third transition state in the aqueous cleavage of the Si-N bond of Si(OH)3-N(SiH3)2 (a cluster model of silicon nitride) by HO2⁻ (keeping its O-O bond), 3 further explicit waters, etchant at 1 mol/L, associative path; at this point: Si-N breaks by ωB97M-V/SMD//B3LYP-D4 → Si-N Wiberg bond order (bond to the leaving group) 0.23, intrinsic atomic orbital charge on the central Si 1.85 e, intrinsic atomic orbital charge on the leaving N -1.12 e